Within GGA-PBEsol, perfect face-centred cubic Ir (normal tension on (210) at 0 K, lateral lattice clamped, no shear, smallest repeating cell (slip-free)) (remark: not checked against measurements) is found to have an ideal tensile strength (ITS, max. normal stress) of 50.7 GPa.
Zn in place of Cu at a Σ5 symmetric tilt grain boundary in FCC Cu (boundary plane (210), tilt axis [001]) (uniaxial tensile strain along the GB normal at 0 K with fixed transverse dimensions, one zinc atom per 0.14 nm² of GB, bicrystal of 30 sites, 3.6 Å wide at its narrowest, 12 Å between GBs) was studied in GGA-PBEsol (remark: not checked against measurements; usually a few % past an instability), where its ideal tensile strength (ITS, max. normal stress) equals 19.0 GPa.
a perfect crystal of WC-type TaN (pulled normal to (0001) at 0 K with the lateral lattice held and no shear, in its smallest cell, which allows no slip) was studied in GGA-PBEsol (remark: not checked against measurements), where its ideal tensile strength (ITS, max. normal stress) equals 112.9 GPa.
a defect-free single crystal of body-centered cubic Mo (normal tension on (431) at 0 K, lateral lattice clamped, no shear, smallest repeating cell (slip-free)) was studied in r²SCAN (remark: not checked against measurements), where its ideal tensile strength (ITS, max. normal stress) equals 44.9 GPa.